Calculated properties

Within r²SCAN+rVV10, Tl6CdBr8 (Fm-3m) is found to have a V/N of 37.4 Å3/atom. Within r2SCAN meta-GGA, Ag8Hg3MnGe4O16 (Imm2) is found to have a bulk modulus B of 96 GPa.